DFT results

According to DFT (r2SCAN), Ti2RhAu [P4/mmm] has an electron occupation of the 3d subshell per titanium atom of 2.8, an occupied Ti 3d band centre relative to EF of -2.00 eV, an electron occupation of the 4d subshell per rhodium atom of 8.3, an occupied Rh 4d band centre relative to EF of -3.32 eV, an electron occupation of the 5d subshell per gold atom of 9.6 and an occupied Au 5d band centre relative to EF of -5.35 eV.